Simulation summary

CHfN2Zr2 (010) surface (Immm), film thickness 9.2 Å | MACE-MPA-0 (machine-learned potential) | E_surf: 1.69 J m⁻²
Cd3Pb9S2Se4Te6 (C2/m) | PET-OMAD-S (machine-learned potential) | v_t (polycrystal): 1.558 km/s | Debye temperature from elastic constants: 169.5 K
hexagonal close-packed osmium, neutral H_i defect, 36-atom supercell | r2SCAN meta-GGA | N(E) within ~0.4 eV of E_F: 0.542 states/eV per atom
FeLiP (P4/nmm), Cd_Li defect, doped with 12.5% cadmium | DFT (PBE) | N(E) within ~0.4 eV of E_F: 0.456 states/eV per atom
ordered Hf0.5Zr0.5VH4 (R-3m) | LAK (remark: doubtful) | largest atomic spin magnetic moment: 1.756 Bohr magnetons
half-Heusler BiNiY, Se_Bi defect, 1 in every 8 substituted | DFT (PBEsol) | substitution energy E_sub: -0.08 eV
Nb2PtRu (110) surface (P4/mmm), film thickness 6.0 Å | DFT (PBEsol) | work function: 4.67 eV
CSTi4 (100) surface (I-4m2), film thickness 8.9 Å | RPBE (remark: doubtful: it includes the strain energy of another functional's geometry) | E_surf: 1.01 J m⁻²
As2In3P (11-20) surface (P3m1), film thickness 8.5 Å | DFT (PBEsol) | electron affinity χ: 4.05 eV
Si3Ge5 (P-43m) | r2SCAN meta-GGA | a-axis lattice constant: 5.575 Å | calculated density: 4.287 g/cc | ⟨d_NN⟩: 2.410 Å | average distance from Si to its 4 nearest neighbors: 2.405 Å
AlBMo MAB phase (001) surface, film thickness 4.6 Å | WC (remark: doubtful: it includes the strain energy of another functional's geometry) | E_surf: 2.95 J m⁻²
ordered CdSe0.8Te0.2 (Cm), neutral Vac_Se defect (site 4 of 4), 30-site supercell, all Δμ = 0 relative to the elemental phases | DFT (PBE) | ΔE_f: 2.61 eV